KNaGdTaO5 [P4/nmm], S(O) (4-fold site), 1 in 20 by GGA-PBEsol => unit cell dimension a 5.708 Å, c 8.291 Å, average distance from the dopant site to its nearest neighbor 2.379 Å, lattice volume change on a per-atom basis 3.317 %
MgBeSn2P4 [I-4], In(Mg), 1 in 4 by r²SCAN => unit cell dimension a 5.651 Å, c 11.27 Å, mean dopant-site bond length (CN = 4) 2.547 Å, lattice volume change on a per-atom basis 0.835 %